Calculated properties

Zr4Mo4GeSiC6 (P-6m2) was studied in r²SCAN, where its total magnetic moment per atom equals 0.0 μ_B/atom.
Within HSE06, with r²SCAN's spin-orbit correction, rhombohedral GeSe (wavelength: 940, thickness: 800, diameter: 10, bias: 2.8, gap: HSE06, bands: hse06) is found to have a calculated bandgap of the photodiode absorber of 0.60 eV.
CsCuO (Cmcm) (temperature: 300) was studied in Boltzmann equation in the hybrid HSE06, where its mean relative phonon linewidth at 300 K (BTE, HSE06) equals 9.65 %.
Within rev-vdW-DF2, SbTe2 (P-3m1) is found to have a total magnetic moment per atom of 0.0 μ_B/atom.